## W at the coincidence interface of Cu(111) with Ta-terminated trigonal Ta2N(0001), one solute atom per 0.72 nm², matched at 13:9 surface cells, rotated by 13.9°, Ta2N strained by -1.2% and -1.2%
r2SCAN results
remark: not checked against measurements; an idealized interface, with no sites tried inside the Ta2N; the conductor would break within itself first
solute free-surface segregation energy, Cu fracture surface vs bulk Cu substitutional site (negative if favourable): -0.19 eV